Computed values

Ti2GaO (R3m)
functional: LDA
D(E) averaged from about 0.2 eV below to about 0.2 eV above E_F: 0.760 states/eV per atom
mean Fermi speed: 1.802 10⁵ m/s

AlNb2MoW2 (C2/m, #12)
functional: PBEsol
polycrystalline P-wave velocity: 5.239 km s⁻¹
polycrystalline transverse sound velocity: 2.482 km s⁻¹
θ_D from elastic constants: 329.8 K

Cd2Zn3S2Se3 (Imm2, #44), under biaxial strain of +0.5% in the (001) plane
functional: r2SCAN+D4
computed energy gap: 1.53 eV

WRh2 (Cmcm)
functional: PBEsol
cell volume per atom: 14.1 Å3/atom

LuTi2Al3Ga (Fmm2)
functional: r2SCAN
cell volume per atom: 17.6 Å3/atom

Tl3VSe4 (I-43m, #217), under biaxial strain of +3% in the (111) plane
functional: r2SCAN
computed energy gap: 1.71 eV

SrAl (I4/mmm, #139)
functional: rMGGAC
D(E) averaged from about 0.2 eV below to about 0.2 eV above E_F: 0.601 states/eV per atom

PtSeTe (P-3m1, #164), ε_[1-100] = -2.25%, uniaxial
functional: HSE06+D3(BJ)
remark: without LO-TO splitting
highest-frequency Γ mode without LO–TO splitting: 232 1/cm

TlSbCl6 (C2/m)
functional: r2SCAN
remark: doubtful
m_e*: 1.38 mₑ

Ruddlesden-Popper Sr3Fe2O6, [001]–[110] shear strain: +3%
functional: PET-OMat-S (machine-learned potential)
remark: not the ground state
E(ε) − E(0): 2.122 meV per atom
stress in shear: 1.582 GPa

TaNi6Sn (P4/mmm, #123)
functional: PET-OMat-S (machine-learned potential)
cell volume per atom: 12.6 Å3/atom

NaSr2LaTe4 (P2/m, #10)
functional: PET-OMAD-S (machine-learned potential)
remark: without LO-TO splitting
highest-frequency Γ mode without LO–TO splitting: 150 1/cm